First-principles data

| Compound | Case | Theory | Remark | Result |
|---|---|---|---|---|
| a-InGaZnO4 | Zn atom (neighbours O at 1.92, 1.96, 2.11 and 2.20 Å; nearest metal Ga at 2.78 Å; 2.53 Å from the defect) at interstitial H (charge +1; as a hydroxyl; nearest metals Zn at 2.4 Å, Zn at 2.5 Å, Zn at 2.5 Å, In at 2.7 Å and Ga at 2.9 Å) | HSE06 ΔSCF on r2SCAN geometries | not checked against measurements; a learned potential made the glass; without the cell's charged background, about 0.2 eV higher per unit of positive charge | Zn 2p chemical shift in binding energy, referenced to the average of all Zn sites in the defect-free film 0.39 eV |
| amorphous SiO2 with 4.1 OH per nm² | surface O atom (bonded to H and Si, and to Ta of the adsorbate; donating an H bond to O; 0.1 Å below the adsorbate-free surface's top heavy atom) beside intact adsorbed TaCl5, coverage 0.69 per nm² | r2SCAN ΔSCF on r2SCAN+rVV10 geometries | its lab check passed, but had no case like this; one small patch, and a learned potential made the glass; the surface is metastable, as it has a lower form | O 1s core ionization energy (relative to the vacuum level of the surface with no adsorbate, calibrated using one experimental peak) 538.70 eV; O 1s core-level shift with respect to the substrate line 0.49 eV; O 1s initial-state shift vs. the substrate line 0.67 eV; ΔBE_final(O 1s) vs. substrate peak -0.18 eV |